formula, symmetry, theory, mean atomic volume [Å³ per atom]
tetragonal YScSbAsO8, No. 119, MACE-MPA-0 (machine-learned potential), 13.5
Hf2Au3, P4/nmm, DFT (r2SCAN), 18.7